DFT results

- hydroxylated α-Al2O3(0001), with 15.3 bridging OH per nm², Al atom (in AlClHO; bonded to O and Cl, and to 3 O of the surface) of the adsorbed product of the step O-AlCl2* + H2O → O-AlCl(OH)* + HCl (earlier: AlCl3 monomer binds at O-H and loses Cl as HCl), coverage 0.73 per nm²: r2SCAN ΔSCF on r2SCAN+rVV10 geometries (remark: its lab check passed, but had no case like this; its calibration, in a metal, may not carry over; the product may have lower forms) core-level Al 2p3/2 binding energy (from the vacuum level of the adsorbate-free surface, calibrated to one measured line) 78.22 eV